First-principles data

1. rhombohedral Co2CuNi (#160), (10-10) plane strained biaxially by +2.4%: PBEsol magnetization M 0.9 μB per atom